CoCu in P6̄m2, under an applied pressure of 2 GPa by MACE-MPA-0 (machine-learned potential) => enthalpy relative to the P3m1 phase 88.76 meV/atom